DFT results

Crystal & Case & Method & Remark & Result \\
\hline
outward migration of sulfur at Rh(100) & S at 1.7 atoms/nm², initial state the most stable site 2.15–4.3 Å beneath the surface, final state the most stable surface site & RPBE + harmonic transition-state theory on rescaled rev-vdW-DF2 geometries and vibrations & not checked against measurements; the saddle leads to a state with a displaced host atom & decadic logarithm of the 200 °C rate coefficient in s⁻¹ 10.0; decadic logarithm of the 300 °C rate coefficient in s⁻¹ 10.6; decadic logarithm of the 400 °C rate coefficient in s⁻¹ 11.0 \\
organosilica glass (SiCOH) with equimolar CH3 and Si (model composition Si22C22O33H66) & reaction Si-O + H2S → Si-SH + H-O of one molecule with one Si-O bond, scission of a representative 1.63 Å bond, with 3 O and 1 C around the attacked silicon and 2 Si subtending 133° at the leaving oxygen & transition-state theory on r²SCAN+rVV10 & not checked against measurements; the glass is a bond-switching model; may be several orders of magnitude too high; rough, as the saddle's unstable mode wasn't resolved; no tunnelling or back reaction & log₁₀ of the elementary-step rate constant in s⁻¹ once the molecule has reached the bond, at 25 °C -17.9; log10 of the rate in s⁻¹, normalized per bond, at the equilibrium gas loading for 1 bar and 25 °C -26.2 \\
P in-diffusion at Ir(211) (stepped surface) & 1.4 × 10¹⁴ P atoms/cm², from the preferred adsorption site to the preferred site up to 2.15 Å below the surface & rev-vdW-DF2 + harmonic transition-state theory & not checked against measurements; the saddle leads to a state with a displaced host atom & decadic logarithm of the 200 °C rate coefficient in s⁻¹ -18.2; decadic logarithm of the 300 °C rate coefficient in s⁻¹ -12.8; decadic logarithm of the 400 °C rate coefficient in s⁻¹ -9.1 \\
vitreous Nb2O5 & reaction Nb-O + H2 → Nb-H + H-O of one molecule with one Nb-O bond, for one representative 1.86 Å Nb–O bond, attacked Nb coordinated by 6 O, leaving O by 2 Nb, Nb–O–Nb angle 145° & transition-state theory on r²SCAN+rVV10 & not checked against measurements; a learned potential made the glass; other bonds change too; may be several orders of magnitude too high; the search is unsure in glasses with a metal; reducing the cations instead may be far more favourable; the attacked bond doesn't fully break; no tunnelling or back reaction & log₁₀ of the elementary-step rate constant in s⁻¹ once the molecule has reached the bond, at 25 °C -12.3; log10 of the rate in s⁻¹, normalized per bond, at the equilibrium gas loading for 1 bar and 25 °C -20.4 \\